At the DFT (LDA) level, C_{Ge} in Si4Sn3Ge (P-43m, #215) (1 of 4 replaced) shows a density of states within about 0.4 eV of the Fermi level of 0.060 states/eV per atom.

At the hybrid DFT (HSE06) level, Pb substituting for Sn (site 3 of 4) in Sn4Ge11Si (P3m1) (1 in 12) shows a density of states within about 0.4 eV of the Fermi level of 0.068 states/eV per atom.

At the rev-vdW-DF2 level, As2SO2 (C2, #5) shows a shear modulus (Hill average) of 10.78 GPa, a Young's modulus (Hill average) of 27.02 GPa and a Poisson's ratio (Hill average) of 0.254.

According to DFT (r2SCAN), neutral Vac_{Sc} in IrRuTaSc (F-43m, #216) (supercell size: 32 atoms) has a density of states within about 0.4 eV of the Fermi level of 0.733 states/eV per atom.

According to hybrid DFT (HSE06), V substituting for Pt in Ti3Pt (Pm-3n) (1 in 8) has a substitution energy of 3.8 eV.

At the DFT-PBEsol level, a thin (10-10)-oriented layer of Pt2Fe (thickness ~13 Å, Mn replacing the outermost Fe atoms) shows a mean distance to the nearest neighbour of 2.599 Å, a height between the outermost atoms of 10.88 Å and a distance from a replaced site to the nearest atom of the rest of the film of 2.600 Å.

According to MACE-MPA-0 (machine-learned potential), neutral H_{i} in Co10ZrLa (Pmmm, #47) (24-atom supercell, elemental reference states) has a defect formation energy of -0.2 eV.

At the PET-OMat-S (machine-learned potential) level, Zr substituting for Sb (6-fold site) in Sb4Te3 (R-3m) (1 in 16) shows a substitution energy of -1.5 eV.

According to vdW-DF-cx, neutral Vac_{Co} in Co4IrNb (F-43m, #216) (supercell size: 24 atoms) has a density of states within about 0.4 eV of the Fermi level of 1.338 states/eV per atom, a spin polarisation near the Fermi level of -48.35 %, a net spin moment of the cell of 21.1 μB and a largest spin moment on one atom of 1.404 μB.

At the DFT-PBEsol level, Pt_{Fe} in FeLa2LiO6 (R-3, #148) (1 of 4 replaced) (remark: not the ground state) shows a net spin moment of the cell of 10 μB and a largest spin moment on one atom of 2.208 μB.

According to BEEF-vdW, neutral Vac_{Te} (site 3 of 4) in Zr2Hf3S6Te4 (P1, #1) (supercell size: 30 atoms) has a density of states within about 0.4 eV of the Fermi level of 0.407 states/eV per atom.

According to AM05, Zr_{Ti} in L12 titanium trialuminide (Pm-3m, #221) (1 of 8 replaced) (remark: doubtful: it includes the strain energy of another functional's geometry) has a substitution energy of -0.3 eV.